When an In atom (bonded to 6 O; 3.82 Å from the defect) at interstitial H (charge +1; as a hydroxyl; nearest metals In at 2.5 Å, In at 2.7 Å, Ga at 2.7 Å, In at 2.7 Å and In at 2.9 Å) in amorphous ternary oxide containing indium and gallium in a mole ratio of 2 to 1 is calculated with LAK on r2SCAN geometries (remark: such values missed their lab check, which had only other elements; a learned potential made the glass), the quadrupole coupling C_Q of ¹¹⁵In is 142 MHz. When an In atom (bonded to 6 O; 3.15 Å from the defect) at interstitial H (charge +1; as a hydroxyl; nearest metals In at 2.6 Å, Ga at 2.6 Å, In at 2.7 Å, In at 3.1 Å and In at 3.2 Å) in amorphous oxide with a metal composition of In:Ga:Zn = 2:1:3 is calculated with HSE06 on r2SCAN geometries (remark: such values missed their lab check, which had only other elements; a learned potential made the glass; includes a lasting rearrangement of the glass), the quadrupole coupling C_Q of ¹¹⁵In is 278 MHz.